Simulation summary

crystal & space group & method & energy of formation [eV/atom] \\
\hline
rhombohedral Pt$_3$PbBiS$_2$ & No. 166 & r2SCAN meta-GGA & -0.37 \\
tetragonal Na$_2$Ir$_4$CdGe$_3$ & No. 99 & r2SCAN meta-GGA & -0.23 \\
tetragonal HB$_2$O$_2$ & No. 122 & DFT (PBE) & -1.46 \\
monoclinic NaCuFe$_2$Te$_4$ & No. 8 & r2SCAN meta-GGA & -0.28 \\